reaction SiCl2N(C(CH3)(NCH3))(CH3)* → Me-amd* + SiCl2* on Sc/Si-terminated ScSi(010) (axes c < a < b), Me-amd: N,N'-dimethylacetamidinate | harmonic transition-state theory on rev-vdW-DF2 (remark: this method missed its lab check on barriers; the program warned about an electronic state; further bonds break past the saddle) | log10 of the forward rate constant in s⁻¹ at 200 °C: 10.9 | log10 of the forward rate constant in s⁻¹ at 300 °C: 11.2 | log10 of the forward rate constant in s⁻¹ at 400 °C: 11.5 | log10 of the reverse rate constant in s⁻¹ at 300 °C, per site at unit coverages: 1.4
reaction cyclo[CH(SiI3)CHCHCHCH]* → cyclo[CH(SiI2)CHCHCHCH]* + I* on Si-terminated CoSi2(111) | harmonic transition-state theory on rev-vdW-DF2 (remark: this method missed its lab check on barriers) | log10 of the forward rate constant in s⁻¹ at 200 °C: 6.5 | log10 of the forward rate constant in s⁻¹ at 300 °C: 7.8 | log10 of the forward rate constant in s⁻¹ at 400 °C: 8.7 | log10 of the reverse rate constant in s⁻¹ at 300 °C, per site at unit coverages: -2.4 | log10 of the reaction probability per gas-surface collision at 300 °C: -2.5
the reaction cyclo[CCCHCHCH]* → CCHCHCHC* on Si-terminated NiSi2(111) | harmonic transition-state theory on rev-vdW-DF2 (remark: this method missed its lab check on barriers) | log10 of the forward rate constant in s⁻¹ at 200 °C: -13.5 | log10 of the forward rate constant in s⁻¹ at 300 °C: -8.7 | log10 of the forward rate constant in s⁻¹ at 400 °C: -5.3
*CH2C(O)CHC(CH2)O → *CH2CCHC(CH2)O + *O over Mo(111) | harmonic transition-state theory on r²SCAN+rVV10//rev-vdW-DF2 (remark: the same calculation in rev-vdW-DF2 missed its lab check on barriers) | log10 of the forward rate constant in s⁻¹ at 200 °C: 4.1 | log10 of the forward rate constant in s⁻¹ at 300 °C: 5.7 | log10 of the forward rate constant in s⁻¹ at 400 °C: 6.8 | log10 of the reverse rate constant in s⁻¹ at 300 °C, per site at unit coverages: -2.6
reaction Si(CH3)(OC(CH3)(CHC(CH3)(O)))* → acac* + SiCH3* on Ru(0001), acac: acetylacetonate | harmonic transition-state theory on rev-vdW-DF2 (remark: this method missed its lab check on barriers) | log10 of the forward rate constant in s⁻¹ at 200 °C: 8.3 | log10 of the forward rate constant in s⁻¹ at 300 °C: 9.2 | log10 of the forward rate constant in s⁻¹ at 400 °C: 9.9 | log10 of the reverse rate constant in s⁻¹ at 300 °C, per site at unit coverages: 8.2
*CH3NHCH2 → *CH3NHCH + *H over Cu(111) | harmonic transition-state theory on RPBE//rev-vdW-DF2 | log10 of the forward rate constant in s⁻¹ at 200 °C: 6.0 | log10 of the forward rate constant in s⁻¹ at 300 °C: 7.4 | log10 of the forward rate constant in s⁻¹ at 400 °C: 8.4 | log10 of the reverse rate constant in s⁻¹ at 300 °C, per site at unit coverages: 8.0
Ta(NH)I2* → Ta(NH)I* + I* on the N-terminated ε-TaN(10-11) surface | harmonic transition-state theory on r²SCAN+rVV10//rev-vdW-DF2 (remark: the same calculation in rev-vdW-DF2 missed its lab check on barriers) | log10 of the forward rate constant in s⁻¹ at 200 °C: 9.2 | log10 of the forward rate constant in s⁻¹ at 300 °C: 9.7 | log10 of the forward rate constant in s⁻¹ at 400 °C: 10.1 | log10 of the reverse rate constant in s⁻¹ at 300 °C, per site at unit coverages: 8.9
reaction Rh(hfac)* + O* → Rh(CF3C(O)CC(CF3)O)* + OH* on Rh(111), hfac: hexafluoroacetylacetonate | harmonic transition-state theory on r²SCAN+rVV10//rev-vdW-DF2 (remark: the same calculation in rev-vdW-DF2 missed its lab check on barriers; the slab's lower magnetic state isn't used) | log10 of the forward reaction rate per site in s⁻¹ at unit coverages and 200 °C: -4.6 | log10 of the forward reaction rate per site in s⁻¹ at unit coverages and 300 °C: -1.6 | log10 of the forward reaction rate per site in s⁻¹ at unit coverages and 400 °C: 0.6 | log10 of the reverse rate constant in s⁻¹ at 300 °C, per site at unit coverages: -1.1
reaction Ir(EtCp)(CO)* → Ir(CO)* + (EtCp)* on Ir(111) | harmonic transition-state theory on optB88-vdW//rev-vdW-DF2 (remark: the same calculation in rev-vdW-DF2 missed its lab check on barriers) | log10 of the forward rate constant in s⁻¹ at 200 °C: 4.8 | log10 of the forward rate constant in s⁻¹ at 300 °C: 6.1 | log10 of the forward rate constant in s⁻¹ at 400 °C: 7.0 | log10 of the reverse rate constant in s⁻¹ at 300 °C, per site at unit coverages: 9.2
*Al(CH3)3F → *Al(CH3)3 + *F on RuAl(100) (Al-terminated) | harmonic transition-state theory on RPBE//rev-vdW-DF2 | log10 of the forward rate constant in s⁻¹ at 200 °C: 10.0 | log10 of the forward rate constant in s⁻¹ at 300 °C: 10.6 | log10 of the forward rate constant in s⁻¹ at 400 °C: 11.0 | log10 of the reverse rate constant in s⁻¹ at 300 °C, per site at unit coverages: 9.2
decomposition CH3CH2CH3* → CH3CH2CH2* + H* over Al-terminated γ-TiAl(110) | harmonic transition-state theory on RPBE//rev-vdW-DF2 (remark: the reactant is unbound in this method, so this means little) | log10 of the forward rate constant in s⁻¹ at 200 °C: -4.9 | log10 of the forward rate constant in s⁻¹ at 300 °C: -2.0 | log10 of the forward rate constant in s⁻¹ at 400 °C: 0.1
*CH3CHC → *CH2CHC + *H over Ni(111) | harmonic transition-state theory on r²SCAN+rVV10//rev-vdW-DF2 (remark: the same calculation in rev-vdW-DF2 missed its lab check on barriers) | log10 of the forward rate constant in s⁻¹ at 200 °C: 5.1 | log10 of the forward rate constant in s⁻¹ at 300 °C: 6.4 | log10 of the forward rate constant in s⁻¹ at 400 °C: 7.4 | log10 of the reverse rate constant in s⁻¹ at 300 °C, per site at unit coverages: 7.9
SiF2CH3* → CH3* + SiF2* on the Si-terminated (10-11) surface of hexagonal MoSi2 | harmonic transition-state theory on optB88-vdW//rev-vdW-DF2 (remark: the same calculation in rev-vdW-DF2 missed its lab check on barriers) | log10 of the forward rate constant in s⁻¹ at 200 °C: 6.0 | log10 of the forward rate constant in s⁻¹ at 300 °C: 7.0 | log10 of the forward rate constant in s⁻¹ at 400 °C: 7.7 | log10 of the reverse rate constant in s⁻¹ at 300 °C, per site at unit coverages: 4.4
the reaction Al(CH3CH(CH2)CH3)(dmap)* → Al(CH3CH(CH2)CH3)* + dmap* on Al/Ni-terminated NiAl(110), dmap: 1-dimethylamino-2-propoxide | harmonic transition-state theory on r²SCAN+rVV10//rev-vdW-DF2 (remark: the same calculation in rev-vdW-DF2 missed its lab check on barriers; the saddle has no imaginary mode on a rigid slab; a much lower path may exist; DFT didn't follow the whole path) | log10 of the forward rate constant in s⁻¹ at 200 °C: -1.8 | log10 of the forward rate constant in s⁻¹ at 300 °C: 0.8 | log10 of the forward rate constant in s⁻¹ at 400 °C: 2.7 | log10 of the reverse rate constant in s⁻¹ at 300 °C, per site at unit coverages: 7.2
the reaction CH3NHC* → CH3NC* + H* on Al/Co-terminated CoAl(110) | harmonic transition-state theory on RPBE//rev-vdW-DF2 | log10 of the forward rate constant in s⁻¹ at 200 °C: -1.3 | log10 of the forward rate constant in s⁻¹ at 300 °C: 1.2 | log10 of the forward rate constant in s⁻¹ at 400 °C: 2.9 | log10 of the reverse rate constant in s⁻¹ at 300 °C, per site at unit coverages: -0.2
*AlHI2 → *AlHI + *I on Al3Ta(110) (Al-terminated) | harmonic transition-state theory on optB88-vdW//rev-vdW-DF2 (remark: the same calculation in rev-vdW-DF2 missed its lab check on barriers) | log10 of the forward rate constant in s⁻¹ at 200 °C: 7.2 | log10 of the forward rate constant in s⁻¹ at 300 °C: 8.1 | log10 of the forward rate constant in s⁻¹ at 400 °C: 8.8 | log10 of the reverse rate constant in s⁻¹ at 300 °C, per site at unit coverages: 12.0 | log10 of the reaction probability per gas-surface collision at 300 °C: 0.0